crystal  symmetry  case  functional  remark  result
MgMoPt6  P4/mmm  neutral Mo-on-Pt antisite (next to 4 Mg and 8 Pt), 32-atom cell  TASK  -  density of states N(E) averaged over approximately E_F ± 0.4 eV 0.735 states/eV per atom
AuCuSi  F-43m, #216  -  r²SCAN  doubtful  density of states N(E) averaged over approximately E_F ± 0.4 eV 0.377 states/eV per atom
Zr2V3Mn  R-3m  -  AM05  -  density of states N(E) averaged over approximately E_F ± 0.4 eV 1.114 states/eV per atom
KTiF2Cl2  P4/mmm, #123  neutral K self-interstitial, 24 atoms per supercell  r²SCAN  doubtful: the cells may be in different spin or electronic states, so their differences needn't come from the stated change  density of states N(E) averaged over approximately E_F ± 0.4 eV 0.251 states/eV per atom
La13Zn2  P-1, #2  neutral La self-interstitial, 30 atoms per supercell  r²SCAN  -  density of states N(E) averaged over approximately E_F ± 0.4 eV 1.247 states/eV per atom
alpha-NbPt3  -  -  BEEF-vdW  -  density of states N(E) averaged over approximately E_F ± 0.4 eV 0.620 states/eV per atom
Ru4Pt  P6_3/mmc, #194  Pd replacing Pt, 25% Pd substitution  r2SCAN+SOC  -  density of states N(E) averaged over approximately E_F ± 0.4 eV 0.921 states/eV per atom
PtPd2Ni4  R3m  -  TM  -  density of states N(E) averaged over approximately E_F ± 0.4 eV 1.181 states/eV per atom; spin polarisation in the vicinity of the Fermi level -62.55 %; maximum local spin moment 0.869 μ_B
Ti2Sn  P6_3/mmc, #194  -  r²SCAN  -  density of states N(E) averaged over approximately E_F ± 0.4 eV 0.782 states/eV per atom
La2BiTe  I41/amd  -  rMS-RPBEl  -  density of states N(E) averaged over approximately E_F ± 0.4 eV 0.495 states/eV per atom
Pd23SiIn8  I-4m2, #119  -  HSE06  -  density of states N(E) averaged over approximately E_F ± 0.4 eV 0.290 states/eV per atom
ZrIr3B4  P63/m  Hf substituting for Zr, 25% Hf  AM05  -  density of states N(E) averaged over approximately E_F ± 0.4 eV 0.269 states/eV per atom
MgMoF6  R-3, #148  neutral Mg on the Mo site, 32 atoms per supercell  r²SCAN  doubtful: it relaxed to a cell whose proportions differ from the given one's by over 8%  density of states N(E) averaged over approximately E_F ± 0.4 eV 0.188 states/eV per atom; spin polarisation in the vicinity of the Fermi level 99.98 %; total magnetization of the cell 4 μ_B; maximum local spin moment 0.829 μ_B
Sc4GeN3  P6_3/mmc, #194  -  v2-sregTM  -  density of states N(E) averaged over approximately E_F ± 0.4 eV 0.186 states/eV per atom
Zr8Ga4BC3  R-3m  -  r2SCAN+SOC  -  density of states N(E) averaged over approximately E_F ± 0.4 eV 0.404 states/eV per atom
HfTi3C2N2  P4/mmm, #123  Mo replacing Ti (next to 4 C and 2 N), 1-in-12 replacement  LDA  -  density of states N(E) averaged over approximately E_F ± 0.4 eV 0.325 states/eV per atom
CeRuSi3  I4mm  -  PBEsol  -  density of states N(E) averaged over approximately E_F ± 0.4 eV 1.605 states/eV per atom
GeSi3C3Sn  P3m1, #156  -  HSE06  -  density of states N(E) averaged over approximately E_F ± 0.4 eV 0.084 states/eV per atom
TmFe4Cu3O12  Im-3, #204  -  PBEsol  -  density of states N(E) averaged over approximately E_F ± 0.4 eV 0.790 states/eV per atom; spin polarisation in the vicinity of the Fermi level -50.47 %; maximum local spin moment 1.700 μ_B
C54 TiSi2  Fddd  -  HISS  -  density of states N(E) averaged over approximately E_F ± 0.4 eV 0.255 states/eV per atom
GdAgCu4  F-43m, #216  neutral H interstitial, 24 atoms per supercell  WC  -  density of states N(E) averaged over approximately E_F ± 0.4 eV 0.462 states/eV per atom; spin polarisation in the vicinity of the Fermi level -10.33 %; total magnetization of the cell 28.66 μ_B; maximum local spin moment 6.961 μ_B
La3HfBi5  P6_3/mcm, #193  -  r²SCAN  -  density of states N(E) averaged over approximately E_F ± 0.4 eV 0.336 states/eV per atom
hexagonal YSi2  -  Ag replacing Y, 1-in-8 replacement  r²SCAN  -  density of states N(E) averaged over approximately E_F ± 0.4 eV 0.458 states/eV per atom
VMo  Fd-3m  -  r2SCAN+D3(BJ)  -  density of states N(E) averaged over approximately E_F ± 0.4 eV 0.846 states/eV per atom